Computed values

r2SCAN predicts that Cu2P3Y2 (C2/m) has an ε″ (interband, 0.5 eV) of 7.7, an ε″ (interband, 0.75 eV) of 11, an ε″ (interband, 1 eV) of 15, an ε″ (interband, 1.25 eV) of 15, an ε″ (interband, 1.5 eV) of 13 and an ε″ (interband, 2 eV) of 17.